Computed values

NdB3O6 in Pbcn, window: 1350 1650 | DFT (r2SCAN) | position of the strongest infrared absorption line in the range 1350 to 1650 cm⁻¹ 1377 cm-1 | IIR of the most intense line in the range 1350–1650 cm⁻¹ 2742 km/mol per formula unit | volume-normalized sum of IR mode intensities from 1350 to 1650 cm⁻¹ 36.61 km/mol per Å³ | strength of the most intense infrared absorption line from 1350 to 1650 cm⁻¹, normalised to the whole-spectrum total 28 % | frequency of the highest optical mode at q = 0 neglecting LO–TO splitting 1605 cm-1